DFT results

With DFT-r2SCAN, we obtain for (Al$_2$O$_3$)$_{0.234}$(La$_2$O$_3$)$_{0.226}$(SiO$_2$)$_{0.365}$(ZrO$_2$)$_{0.175}$ glass (remark: a learned potential made the glass) a static dielectric constant of 13.9.
With r²SCAN+rVV10, we obtain for amorphous Bi39Ta33Hf28 oxide (remark: a learned potential made the glass) a density of 8.734 g/cm³, a Young's modulus of 88.2 GPa, a mean coordination of the cations of 5.91, a mean bond length of 2.153 Å and a formation energy of -2.68 eV/atom.
Calculations on amorphous P5Te50S45 with r²SCAN with HSE06's shift (remark: a learned potential made the glass; this method failed a lab check: Tauc gap, between like materials) yield a theoretical Tauc gap of 0.792 eV.
Calculations on (La$_2$O$_3$)$_{0.282}$(SiO$_2$)$_{0.462}$(PbO)$_{0.256}$ glass with r²SCAN+rVV10 (remark: a learned potential made the glass) yield a density of 5.664 g/cm³, a Young's modulus of 61.5 GPa, a mean coordination of the cations of 5.52, a mean bond length of 2.270 Å and a formation energy of -3.11 eV/atom.